formula, space group, case, theory, remark, result
(0 1 0)-oriented Au3Sn2Bi surface, #11, 8.4 Å thin film, PBEsol, -, density of states within about 0.2 eV of the Fermi energy 0.434 states/eV per atom
(1 1 0)-oriented Ba8Pt3Pd2 surface, #12, 7.6 Å thin film, HISS, -, density of states within about 0.2 eV of the Fermi energy 0.539 states/eV per atom
Rh8Co, #139, -, PBEsol, not the ground state, density of states within about 0.2 eV of the Fermi energy 1.407 states/eV per atom; spin polarisation in the vicinity of the Fermi level 8.28 %; VRH shear modulus G 164.6 GPa; modulus of elasticity (Hill average) 413.0 GPa; single-crystal elastic constant C11 525.0 GPa; single-crystal elastic constant C12 119.3 GPa
Y3Si, Pnma, "(010) surface, 13.6 Å film", r²SCAN, -, density of states within about 0.2 eV of the Fermi energy 1.078 states/eV per atom
Nb4Ru5Ni, #12, -, LDA, -, density of states within about 0.2 eV of the Fermi energy 0.699 states/eV per atom
TaSn2S4Se2, #12, "atomically thin sheet, 2 layers thick", LDA, -, density of states within about 0.2 eV of the Fermi energy 0.208 states/eV per atom
(11-20)-oriented WMoCr surface, #156, 8.6 Å thin film, HSE06, -, density of states within about 0.2 eV of the Fermi energy 0.633 states/eV per atom
(0 1 0)-oriented Ti3Ru surface, #71, 4.4 Å thin film, r2SCAN+rVV10, -, density of states within about 0.2 eV of the Fermi energy 1.533 states/eV per atom
Ca2Pd, #189, -, PBEsol, -, density of states within about 0.2 eV of the Fermi energy 0.483 states/eV per atom; VRH shear modulus G 17.77 GPa; modulus of elasticity (Hill average) 46.69 GPa; single-crystal elastic constant C11 61.50 GPa; single-crystal elastic constant C12 32.90 GPa; single-crystal elastic constant C13 33.37 GPa
(0 0 1)-oriented Mg2La8In surface, #12, 15.2 Å thin film, PBEsol, -, density of states within about 0.2 eV of the Fermi energy 1.201 states/eV per atom
(1 1 0)-oriented Ta3Ru2Al surface, #123, 4.2 Å thin film, r2SCAN+SOC, -, density of states within about 0.2 eV of the Fermi energy 0.982 states/eV per atom
HfNbS2Te2, #10, -, r2SCAN+D3(BJ), -, density of states within about 0.2 eV of the Fermi energy 0.516 states/eV per atom